DFT results

| Crystal | System | Theory | Shortest intracluster Cu–Cu distance [Å] | Minimum distance to surface Si atoms [Å] | Bader net charge on the supported cluster (positive = electron-deficient) [e] | Σm_Hirshfeld over the cluster atoms (spin only) [Bohr magnetons] | Adhesion energy of the cluster to the support, without cluster relaxation energy (positive = attractive) [eV] |
|---|---|---|---|---|---|---|---|
| 3-atom Cu cluster on clean Si(100), p(2×2) asymmetric-dimer reconstruction | lowest in energy among the flat-lying isomers | r2SCAN+rVV10 | 2.40 | 2.28 | 0.05 | 0.0 | 7.18 |